{"compound": "Y₃Mg₇Ru", "space_group": "P6₃/mmc", "system": "dilute Cu dopant", "method": "DFT (r2SCAN)", "remark": "it replaces Ru", "solution energy referenced to the solute chemical potential at saturation [eV]": 0.35, "relaxation volume ΔV_rel [Å³ per solute atom]": -1.6}
{"compound": "Sr₂TeF₂", "space_group": "I4/mmm", "system": "tellurium self-interstitial, at the allowed chemical potentials that minimize its formation energy", "method": "r²SCAN with HSE06 band edges", "remark": "further charges may be stable", "formation energy (charge 0, Fermi level at VBM) [eV]": 2.27, "formation energy (charge -1, Fermi level at VBM) [eV]": 4.65, "formation energy (charge -2, Fermi level at VBM) [eV]": 7.57}
{"compound": "La₃BO₃N₂", "space_group": "Pnma", "system": "carbon incorporated on the oxygen sublattice, Wyck. 4c, x/a = 0.4, y/b = 0.25, z/c = 0.42", "method": "DD-RSH-CAM", "(2+/+) level relative to the valence band maximum [eV]": 1.18, "(2+/+) level's depth below the conduction band minimum [eV]": 1.51, "(+/0) level relative to the valence band maximum [eV]": 1.87, "(+/0) level's depth below the conduction band minimum [eV]": 0.82, "(0/-) level relative to the valence band maximum [eV]": 1.90, "(0/-) level's depth below the conduction band minimum [eV]": 0.79}
{"compound": "YPS (101)", "space_group": "Pnma", "system": "Y termination above Y and S", "method": "DFT (r2SCAN)", "γ_surf [J m-2]": 0.71}
{"compound": "Ca₃N₂ (calcium nitride)", "space_group": "Ia3̄", "system": "(211) face, half a layer of Ca₂N₂ termination above CaN, from the bulk band edges", "method": "DFT (r2SCAN)", "electron affinity χ [eV]": 1.62}
{"compound": "ScPtGa₂ (001)", "space_group": "Cmcm", "system": "Ga termination above ScPt", "method": "DFT (r2SCAN)", "γ_surf [J m-2]": 1.61}
{"compound": "CuNiCr₄Se₈ (111)", "space_group": "F4̄3m", "system": "Ni termination above 3 Se", "method": "DFT (r2SCAN)", "WF [eV]": 6.24}
{"compound": "α-SnO", "space_group": "P4/nmm", "system": "interstitial H", "method": "r²SCAN+rVV10 with HSE06 band edges", "(+/0) level relative to the valence band maximum [eV]": 0.26, "(+/0) level's depth below the conduction band minimum [eV]": 0.01}
{"compound": "Be2TeSe", "space_group": "P-4m2", "system": "(110) surface, ending in half a plane of Be over TeSe, from the bulk band edges", "method": "DFT (r2SCAN)", "ionization energy [eV]": 6.07}
{"compound": "ferroelectric orthorhombic hafnium oxide", "system": "scandium incorporated on the hafnium sublattice neighboring titanium incorporated on the hafnium sublattice", "method": "hybrid DFT (HSE06)", "binding energy (positive means attraction) for (Sc(Hf)–Ti(Hf))[0] from Sc(Hf)[0] + Ti(Hf)[0] [eV]": 0.11, "binding energy (positive means attraction) for (Sc(Hf)–Ti(Hf))[-] from Sc(Hf)[-] + Ti(Hf)[0] [eV]": 0.10, "binding energy (positive means attraction) for (Sc(Hf)–Ti(Hf))[2-] from Sc(Hf)[-] + Ti(Hf)[-] [eV]": -0.12, "binding energy (positive means attraction) for (Sc(Hf)–Ti(Hf))[3-] from Sc(Hf)[-] + Ti(Hf)[2-] [eV]": -0.34}
{"compound": "YFe", "space_group": "R3̄m", "method": "r²SCAN+rVV10", "exfoliation energy [meV Å⁻²]": 82.8, "E_exfol/atom [meV per atom]": 287, "monolayer density of states at the Fermi level [per eV per atom]": 0.78, "monolayer work function [eV]": 3.24, "net moment μ_net of the free-standing layer [μB per formula unit]": 1.84}
{"compound": "(H₃O)₂ZrF₆ (001)", "space_group": "C2/c", "system": "H termination above F (out of HF), half a layer of O, H (out of HF) and H, from the bulk band edges", "method": "hybrid DFT (HSE06)", "ionization energy [eV]": 10.81}